Computed values

We ran DFT (PBEsol) on Co incorporated on the Zr sublattice (Co_Zr) (3-fold site) in hexagonal ZrO (1 out of 18) and found that its energy of substitution is 4.46 eV.
We ran hybrid DFT (HSE06) on InAlGaAs2Sb (P1) and found that its formation energy per atom is -0.39 eV/atom.
When CmPd3(111) surface (Pm-3m) (9.4-Å-thick slab) is calculated with DFT (LDA) (remark: not the ground state), the work function is 4.28 eV.
We ran DFT (PBEsol) on Ta2Co3Au2(0001) surface (R-3m) (6.6-Å-thick slab) and found that its work function is 4.92 eV.
When In substituting for Ti in β-Ti3Au (Pm-3n) (1 in 24) is calculated with r2SCAN+SOC, the density of electronic states g(E) within roughly 0.4 eV on either side of the Fermi level is 1.005 states/eV per atom.
When a sheet of PVS4 (C2/m) (1 layer) is calculated with HSE12s, the maximum atom-resolved spin moment is 1.866 μ_B.
When Mg2ZrTi(110) surface (P4mm) (10.5-Å-thick slab) is calculated with hybrid DFT (HSE06), the work function is 3.43 eV.
When Ge incorporated on the As sublattice (Ge_As) in Y4SbAsSe2 (P2/m) (1 out of 4) is calculated with hybrid DFT (HSE06), the energy of substitution is 1.13 eV.
When Nb incorporated on the Ti sublattice (Nb_Ti) (next to 8 Al and 4 Ti) in Ti3InAl2 (P4/mmm) (1 out of 12) is calculated with PBEsol+DMFT, the maximum dynamically screened moment of a d shell in the paramagnetic state is 0.341 μ_B and the maximum instantaneous local moment of a d shell is 1.733 μ_B.
We ran DFT (PBEsol) on MnFe7 (I4/mmm) and found that its a-axis length is 3.942 angstrom, its c is 11.12 angstrom, its mass density is 8.572 g/cc, its mean nearest-neighbor separation is 2.407 angstrom and its shortest interatomic distance is 2.404 angstrom.
When Y3ScAl4(110) surface (P4/mmm) (7.4-Å-thick slab) is calculated with AM05 (remark: doubtful: it includes the strain energy of another functional's geometry), the surface energy γ is 1.39 J m-2.
We ran hybrid DFT (HSE06) on SrSeO3(100) surface (P2_1/m) (16.9-Å-thick slab) and found that its computed band gap is 5.21 eV.
We ran DFT (PBEsol) on Mg2CdZnTe4(11-20) surface (R3m) (6.7-Å-thick slab) and found that its ionisation energy is 5.46 eV.
We ran DFT (r2SCAN) on B incorporated on the C sublattice (B_C) (next to 6 Ti) in Ti3TaC2As2 (P3m1) (1 out of 8) and found that its a-axis length is 3.261 angstrom, its c is 11.84 angstrom, its ⟨dNN⟩ (dopant site, 6-fold coordination) is 2.235 angstrom and its relative change in volume per atom is 0.752 %.
When TaPt2 (Immm) is calculated with BLYP, the density of electronic states g(E) within roughly 0.2 eV on either side of the Fermi level is 0.537 states/eV per atom and the ⟨vF⟩ is 6.056 10⁵ m/s.
When WMoIrAg(010) surface (Pmm2) (11.2-Å-thick slab) is calculated with hybrid DFT (HSE06), the work function is 4.96 eV.